Calculated properties

Compound & Space group & System & Functional & Remark & Result \\
\hline
purple plague (AuAl2) & No. 225 & - & PBEsol+SOC & - & average DOS within approximately ±0.2 eV of the Fermi level 0.290 states/eV per atom; average band velocity magnitude at EF 10.44 10⁵ m/s \\
Ge2BiSb3Se8 & No. 8 & - & DFT (LDA) & - & average DOS within approximately ±0.4 eV of the Fermi level 0.352 states/eV per atom \\
MgCdTe2 & No. 156 & - & PW91 & doubtful: it includes the strain energy of another functional's geometry & formation energy per atom -0.68 eV atom⁻¹ \\
NbO2 (niobium(IV) oxide) & No. 88 & -1.5% biaxial strain in the (001) plane & DFT (PBEsol) & doubtful: the gap is so narrow that the bands may be inverted & electron effective mass m* 0.36 m₀ \\
MoNbV2O8 & No. 65 & +1.6% uniaxial strain along [001], other dimensions held & DFT (PBEsol) & - & average DOS within approximately ±0.4 eV of the Fermi level 0.526 states/eV per atom; spin polarization ratio near the Fermi energy 47.90 %; highest spin moment of any atom 1.348 μB; energy relative to the unstrained structure 2.629 meV atom⁻¹; stress along the uniaxial loading direction (positive for tension) 5.395 GPa \\
SnSi4C5 & P3m1 & - & DFT (PBEsol) & - & electron effective mass m* 0.34 m₀ \\
Ga2NAs & No. 115 & - & hybrid DFT (HSE06) & - & calculated energy band gap 0.34 eV \\
cubic perovskite caesium magnesium fluoride & - & - & DFT (PBEsol) & - & unit cell dimension a 4.181 Å; density 4.866 g/cc; average nearest-neighbour interatomic distance 2.264 Å; smallest first-neighbour distance of magnesium 2.091 Å; distance from Mg to its farthest first-shell neighbor 2.091 Å \\
ZrSe2 (zirconium(IV) selenide) & No. 164 & - & DFT (LDA) & doubtful & second-order elastic constant C44 18.33 GPa; ν_VRH 0.190 \\
rutile TiO2 & P42/mnm & - & Buckingham (force field) & - & lowest q = 0 optical phonon frequency ν_opt (minus sign if imaginary) 144.3 cm⁻¹ \\
MoWO6 & No. 38 & - & HSE06@PBE & - & calculated energy band gap 3.00 eV \\
C (carbon) & - & two-dimensional structure, +2.25% uniaxial strain in its plane, at right angles to a shortest lattice vector, other dimensions held & PET-MAD-S 1.6 (machine-learned potential) & - & energy relative to the unstrained structure 11.83 meV atom⁻¹; σ2D (uniaxial, tensile positive) 6.383 N/m \\